Simulation summary

According to r2SCAN, WNi9Al2 (P4/mmm) has a L* value of 83, a colour parameter a* of 1, a b* value of 2 and a CIELAB chroma C* of 2.